Computed values

According to rVV10, NiC2N2Se2 [C2/m] has a magnetization M of 0.29 μB per atom.

Measurements on unstrained CoFe (Pm-3m) find a saturation moment per atom of 2.4 μB (nearly complete atomic order). According to HISS, α′-CoFe ((110)-plane biaxial strain: -1.2%) has a magnetization M of 2.50 μB per atom.

According to HSE03, Mn2PdGe [P4/mmm] has a magnetization M of 2.12 μB per atom.

According to DFT-PBEsol, MgVO3 [Cmcm] ((100)-plane biaxial strain: +1.6%) has a magnetization M of 0.20 μB per atom.

Measurements on Ni (fcc, Fm-3m) find a saturation moment per atom of 0.61 μB (0 K). According to MGGAC, hcp nickel [P6_3/mmc] has a magnetization M of 0.70 μB per atom.

At the rVV10+SOC level, VWSe2Te2 [P-6m2] shows a magnetization M of 0.16 μB per atom.

At the r2SCAN+rVV10 level, CaCoPtO6 [P312] (on the lattice of CaIrPtO6) shows a magnetization M of 0.33 μB per atom.

At the DFT-r2SCAN level, Mg3Pt6Co2Ni [C2/m] shows a magnetization M of 0.49 μB per atom.

At the optB88-vdW level, Co3CuAl2 [P4mm] ((001)-plane biaxial strain: +3%) shows a magnetization M of 0.41 μB per atom.

According to optB88-vdW, CrNiAuPd [Pmmm] has a magnetization M of 0.80 μB per atom.

According to PBEsol+SOC, Li2CrOCl5 [Cm] has a magnetization M of 0.11 μB per atom.

According to DFT (LDA), AlCoCuNi [Pmmm] has a magnetization M of 0.15 μB per atom.